Simulation summary

We ran r2SCAN+U on CaCu3Ga2Ru2O12 (C2/m, No. 12) and found that its absolute value of eQV_zz/h at the gallium nucleus is 20.5 MHz, its highest zero-field quadrupole resonance frequency of the Ga nuclei is 10.4 MHz, its Vzz(Ru) is 4.62 ×10²¹ V/m², its ηQ(Ru) is 0.20, its absolute value of eQV_zz/h at the ruthenium nucleus is 51.4 MHz and its highest zero-field quadrupole resonance frequency of the Ru nuclei is 15.3 MHz.
We ran hybrid DFT (HSE06) on Cu2BeSiSe4 (I-42m, No. 121) and found that its calculated bandgap is 1.71 eV.